DFT results

A surface Si atom (bonded to 4 Ni and Si, and to N of the adsorbate; 0.2 Å above the adsorbate-free surface's top heavy atom; one of 2 alike) beside reacted N2H4 (split into 2 × NH2 (on Si)) on clean (010)-oriented NiSi surface (Pnma convention, b shorter than a and c) (coverage 0.89 per nm²) was studied in r²SCAN+rVV10 (remark: the thin slab distorts; the surface is metastable, as it has a lower form; other products may be lower), where its Si-Ni bond length (min) equals 2.26 angstrom, its maximum Si–Ni bond length equals 2.49 angstrom, its silicon–silicon bond length equals 2.49 angstrom and its r(Si_surf–N_ads) equals 1.71 angstrom.